DFT results

| compound | space group | case | theory | result |
|---|---|---|---|---|
| YWF6 | No. 225 | +1% (001) biaxial strain | SCAN+rVV10 | density of states within about 0.2 eV of the Fermi energy 1.727 states/eV per atom |
| TaMnGe | P-62m | - | mBEEF | density of states within about 0.2 eV of the Fermi energy 0.780 states/eV per atom; spin polarisation in the vicinity of the Fermi level -34.26 %; maximum site-projected spin moment 3.031 μB |
| AlB2-type titanium diboride | - | uniaxially strained by +1.2% along [11-20] | hybrid DFT (HSE06) | density of states within about 0.2 eV of the Fermi energy 0.099 states/eV per atom; elastic strain energy 2.554 meV atom⁻¹; tension-positive uniaxial stress 8.042 GPa |
| Zr3Ni4 | No. 139 | - | hybrid DFT (HSE06) | density of states within about 0.2 eV of the Fermi energy 0.477 states/eV per atom |
| Ca3HgO | No. 221 | - | hybrid DFT (HSE06) | density of states within about 0.2 eV of the Fermi energy 0.423 states/eV per atom |
| V2Ni2Au | No. 127 | - | hybrid DFT (HSE06) | density of states within about 0.2 eV of the Fermi energy 0.588 states/eV per atom |
| GaSb3P3As | No. 6 | - | PBEsol+SOC | density of states within about 0.2 eV of the Fermi energy 0.283 states/eV per atom |
| NbRe2Se2Te4 | No. 156 | - | hybrid DFT (HSE06) | density of states within about 0.2 eV of the Fermi energy 0.382 states/eV per atom; spin polarisation in the vicinity of the Fermi level 22.58 %; maximum site-projected spin moment 0.970 μB |